MACE-MPA-0 (machine-learned potential) run on ordered In₀.₈Ga₀.₂Sb [I4̄m2] finished: formation enthalpy = -0.12 eV/atom